Simulation summary

crystal  space group  case  theory  remark  result  observed
InGaS2  Pmn21  Cl substituting for S (next to 2 Ga and 1 In), 1 in 16  GGA-PBE  doubtful: it includes the strain energy of another functional's geometry  energy of substitution 0.63 eV  -
LaZn3Si2  P6/mmm, No. 191  neutral Si-site vacancy (V_Si), 36-atom supercell  GGA-PBEsol  -  mean radial displacement of the defect's first coordination shell (positive outward) -0.054 Å; maximum change in position of a host atom 0.142 Å  -
Ni3Al4  C2/m, No. 12  -  MEAM (force field)  doubtful: it relaxed to a cell whose proportions differ from the given one's by over 8%; without LO-TO splitting  highest Γ-point phonon frequency 417 cm^-1  -
Li2NbOsO6  R-3, No. 148  -  GGA-PBEsol  doubtful  largest atomic spin magnetic moment 1.202 μ_B  -
SrAlSi  P-6m2  -  LDA  -  density of states within about 0.4 eV of the Fermi energy 0.403 states/eV per atom  -
hcp Ni  -  (0001) slab, 15.9 Å thick film  LDA  -  E_surf 2.42 J/m2  Ni (Fm-3m): mean surface energy = 1.81 J/m² (solid-vapor, at the melting point)
ordered Hf0.5Zr0.5N  P4/mmm, No. 123  (001) biaxial strain, ε∥ = +1%  GGA-PBEsol  -  density of states within about 0.4 eV of the Fermi energy 0.306 states/eV per atom  -
ordered Si0.5Ge0.5  Pmma, No. 51  (100) slab, H-passivated thin film, t = 5.9 Å  PET-OMAD-S (machine-learned potential)  -  excess energy per unit surface area vs. the bulk and free H2 molecules 0.219 J/m2  -
ScZnInO4  R3m  (11-20) surface, 5.2 Å film  GGA-PBEsol  -  ionization potential 5.31 eV  -
ordered Mg0.5Cd0.5Se0.25Te0.75  C2, No. 5  Al-on-Cd substitution (Al_Cd), 1-in-8 replacement  GGA-PBE  -  theoretical largest gap near EF 1.456 eV; theoretical electronic gap between occupied and empty levels 0.000 eV  -
ordered SnS1.75Se0.25  P1, No. 1  Br-on-S substitution (Br_S) (site 4 of 7), 1-in-14 replacement  r2SCAN+D3(BJ)  doubtful: it includes the strain energy of another functional's geometry  energy of substitution 0.16 eV  -
ordered Mg0.25Zn0.75O  Pm, No. 6  Ni-on-Zn substitution (Ni_Zn) (site 2 of 6), 1-in-12 replacement  GGA-PBE  -  net μ_spin per cell 2.062 μ_B; largest atomic spin magnetic moment 1.623 μ_B  -
hexagonal close-packed Pb  -  (0001) slab, 11.7 Å thick film  PET-MAD-S 1.6 (machine-learned potential)  -  E_surf 0.29 J/m2  Pb (fcc, Fm-3m): mean surface energy = 0.56 J/m²
Pd4Ni2Si3  Amm2, No. 38  -  GGA-PBEsol  -  enthalpy of formation -0.71 eV per atom  -
ordered Sn0.5Ge0.5O2  P2/c, No. 13  H-on-O substitution (H_O) (next to 1 Ge and 2 Sn), 1-in-16 replacement  GGA-PBEsol  -  energy of substitution 4.13 eV  -
SnSi4C5  P3m1  neutral Si vacancy (site 3 of 4), 30-atom cell  HSEsol  doubtful: the moment doesn't fit the electron count, so bands are partly filled on this k-mesh  theoretical largest gap near EF 0.442 eV; theoretical electronic gap between occupied and empty levels 0.000 eV; net μ_spin per cell 0.667 μ_B; largest atomic spin magnetic moment 0.084 μ_B  -